Calculated properties

H3C–GeH3 bond insertion by CCl(SH) / OrbMol (a learned potential, on PBE0 structures) / insertion barrier 91.46 kJ/mol / reaction energy -245.50 kJ/mol / singlet-triplet gap of the attacker 101.99 kJ/mol
Cl3Si–SnH3 bond insertion by GaBr / MP2 (Psi4) / insertion barrier 144.88 kJ/mol / reaction energy -37.74 kJ/mol / singlet-triplet gap of the attacker 335.18 kJ/mol